{"compound": "beta-quartz silica", "system": "+0.5% [0001] uniaxial strain", "method": "Vashishta (force field)", "lowest optical-branch frequency at the BZ center (negative for an imaginary mode) [cm-1]": -100.1}
{"compound": "ordered In0.5Al0.5Sb", "space_group": "R3m", "system": "-3% axial strain along [0001] at fixed cross-section", "method": "PBE", "harmonic mean of the directional hole effective masses [m_e]": 0.078, "strain energy [meV atom⁻¹]": 8.391, "σ_uniaxial (tensile > 0) [GPa]": -2.654}
{"compound": "MoSSe", "space_group": "P-6m2", "system": "P-6m2 atomic arrangement with 30% mixed pairs", "method": "GFN1-xTB (tight binding)", "remark": "doubtful: it relaxed to a cell whose proportions differ from the given one's by over 8%", "energy relative to the ordered P3m1 structure [meV atom⁻¹]": -11.11}
{"compound": "GeHf5N8", "space_group": "Pm", "method": "r²SCAN", "calculated lowest direct bandgap [eV]": 1.667}
{"compound": "AlSc2N3", "space_group": "C2/m", "method": "PET-OMAD-S (machine-learned potential)", "K0 [GPa]": 211}
{"compound": "Ni2IrSi6", "space_group": "P-3m1", "method": "SevenNet-0 (machine-learned potential)", "K0 [GPa]": 162}
{"compound": "Zr2SrCaO6", "space_group": "Cmmm", "method": "PBEsol", "K0 [GPa]": 157}
{"compound": "InSc2YN4", "space_group": "I-4m2", "method": "PBEsol", "harmonic mean of the directional hole effective masses [m_e]": 0.392}
{"compound": "CoMnS2", "space_group": "R-3m", "method": "PBEsol", "cell volume per atom [Å3/atom]": 13.5}
{"compound": "LiScCoH5", "space_group": "P4/nmm", "method": "PW91", "calculated lowest direct bandgap [eV]": 0.218}
{"compound": "InBNSb", "space_group": "P3m1", "system": "on the lattice of InBNAs", "method": "r²SCAN", "electronic density of states near the Fermi level (within about 0.2 eV) [states/eV per atom]": 0.086, "single-crystal elastic constant C11 [GPa]": 282.7, "single-crystal elastic constant C12 [GPa]": 153.2, "single-crystal elastic constant C13 [GPa]": 110.5, "single-crystal elastic constant C33 [GPa]": 431.1, "single-crystal elastic constant C44 [GPa]": -11.53}
{"compound": "In2AsN", "space_group": "P-4m2", "method": "r²SCAN", "cell volume per atom [Å3/atom]": 21.4}
{"compound": "CaIrO3-type sodium magnesium fluoride", "system": "optimized starting from the Cmc2_1 phase", "method": "PBEsol", "GH [GPa]": 33.31, "Young's modulus E in the Hill approximation [GPa]": 85.29, "ΔE (vs. Pnma phase) [meV atom⁻¹]": 28.61, "VRH Poisson's ratio": 0.280, "longitudinal sound speed in the polycrystalline material [km/s]": 5.917, "experiment": "NaMgF3 (orthorhombic perovskite): shear modulus = 46.7 GPa (298 K, isotropic average)"}
{"compound": "GeSi2C2Sn", "space_group": "P3m1", "system": "ε_biax = +1.5% in the (0001) plane", "method": "PET-OMat-S (machine-learned potential)", "cell volume per atom [Å3/atom]": 16.2}
{"compound": "InSbTe3", "space_group": "Cc", "method": "MACE-MPA-0 (machine-learned potential)", "cell volume per atom [Å3/atom]": 38.7}
{"compound": "zinc tungstate", "system": "2D slab, in-plane strain: +1%, biaxial", "method": "PET-OMAD-S (machine-learned potential)", "strain energy [meV atom⁻¹]": 1.885, "average in-plane stress (tensile positive) [N/m]": 1.578}
{"compound": "HgCd2MgSe4", "space_group": "Pmm2", "system": "+1.5% [010] uniaxial strain", "method": "MACE-MPA-0 (machine-learned potential)", "cell volume per atom [Å3/atom]": 29.8}
{"compound": "MoTiHf2Si2", "space_group": "P2_1/m", "system": "ε_biax = +1.2% in the (010) plane", "method": "PBE", "cell volume per atom [Å3/atom]": 17.2}
{"compound": "GaTi6BSb", "space_group": "P-6", "system": "under 12 GPa", "method": "PBE", "electronic density of states near the Fermi level (within about 0.2 eV) [states/eV per atom]": 0.627}
{"compound": "Ag4NaBr5", "space_group": "C2/m", "system": "ε_biax = +2.4% in the (001) plane", "method": "GFN1-xTB (tight binding)", "conduction-band effective mass [m_e]": 0.53}
{"compound": "FeCo3", "space_group": "Pmmm", "system": "+1% uniaxial strain along [010]", "method": "PBEsol", "lattice constant a [Å]": 2.458, "b [Å]": 3.509, "unit-cell parameter c [Å]": 4.917, "density ρ [g cm⁻³]": 9.109, "mean NN distance [Å]": 2.437, "minimum first-shell distance around Fe [Å]": 2.458}
{"compound": "potassium orthostannate", "space_group": "P-43m", "method": "PBEsol", "GH [GPa]": 3.01, "Young's modulus E in the Hill approximation [GPa]": 8.77, "single-crystal elastic constant C11 [GPa]": 45.11, "single-crystal elastic constant C12 [GPa]": 26.76, "single-crystal elastic constant C44 [GPa]": 1.10}
{"compound": "PdRuGeSi", "space_group": "P4mm", "method": "PBE", "ΔHf [eV/atom]": -0.32}
{"compound": "SiSn2GeO8", "space_group": "Cmm2", "method": "SevenNet-0 (machine-learned potential)", "cell volume per atom [Å3/atom]": 10.7}
{"compound": "2H-zinc selenide", "system": "ε_biax = -0.75% in the (0001) plane", "method": "PBE+D3(BJ)", "calculated band gap Eg [eV]": 1.37, "experiment": "unstrained ZnSe (wurtzite, P63mc): band gap = 2.8 eV"}
{"compound": "sodium thioarsenate", "space_group": "P-42_1c", "method": "SevenNet-l3i5 (machine-learned potential)", "lowest optical-branch frequency at the BZ center (negative for an imaginary mode) [cm-1]": 15.51}
{"compound": "PtTiS4", "space_group": "P2/m", "method": "rev-vdW-DF2", "ΔHf [eV/atom]": -0.90}
{"compound": "TiCrN2", "space_group": "P4/mmm", "method": "PET-OMat-S (machine-learned potential)", "ΔHf [eV/atom]": -1.10}
{"compound": "Ba2CuTeO6", "space_group": "I4/mmm", "system": "+3% biaxial strain in the (110) plane", "method": "MACE-MPA-0 (machine-learned potential)", "strain energy [meV atom⁻¹]": 9.883, "average in-plane stress (tensile positive) [GPa]": 3.468}
{"compound": "HfSTe", "space_group": "P3m1", "method": "PBE+D3(BJ)", "cell volume per atom [Å3/atom]": 25.1}
{"compound": "ZrTi2PbS6", "space_group": "P4/mmm", "method": "PBE", "ΔHf [eV/atom]": -0.82}
{"compound": "Al3Ga2YN6", "space_group": "P3m1", "method": "PBEsol", "density ρ [g cm⁻³]": 4.587, "mean NN distance [Å]": 1.938, "lattice constant a [Å]": 3.226, "unit-cell parameter c [Å]": 15.80, "⟨d⟩ from the Y site to its 4 NNs [Å]": 2.161}